r²SCAN+rVV10 predicts that hexafluorobutadiene adsorbed on hydroxylated wurtzite ZnO(0001), with 5.6 bridging OH per nm² (coverage 0.92 per nm², intact) (remark: the slab has an unscreened polarization field; a bond of the surface opens) has an E_def,surf of 3.08 eV, a molecular deformation energy on adsorption of 3.71 eV, a ΔE_int of the deformed adsorbate and slab of -9.39 eV and a nonlocal correlation contribution to the adsorption energy (dispersion) of -0.46 eV.